Compound & Symmetry & Functional & G_VRH [GPa] & E_Hill [GPa] & Highest zone-center phonon frequency of the computed cell [cm^-1] & Mixing energy relative to Ba2Zn4AlSn3 and Sr2Zn4AlSn3 in the P-4m2 structure [meV/atom] & Poisson's ratio (Hill) & Polycrystalline longitudinal sound velocity [km/s] \\
\hline
BaSrZn4AlSn3 & I212121 & PET-MAD-S 1.6 (machine-learned potential) & 23.33 & 60.68 & 207.9 & 3.393 & 0.300 & 3.679 \\